DFT results

At the PET-MAD-S 1.6 (machine-learned potential) level, CGe2Pb3Si2 [#8] shows a heat of formation of 0.5 eV per atom.

At the r2SCAN meta-GGA level, Cd4HgSe5 [#82] shows a crystallographic density D_x of 5.987 g/cc, a mean nearest-neighbour (NN) spacing of 2.657 angstrom, an a-axis length of 9.714 angstrom, a cell parameter along the c axis of 6.144 angstrom and an average Se-site bond length (4 nearest neighbors) of 2.660 angstrom.

According to GGA-PBEsol, MgCdHg3S5 [#160] ((10-10)-plane biaxial strain: -1.5%) has a strain energy E_s of 2.637 meV per atom and a direction-averaged in-plane stress σ_ip (positive for tension) of -1.130 GPa.

According to r2SCAN meta-GGA, CdHg5Se2Te4 [#8] has a heat of formation of -0.3 eV per atom.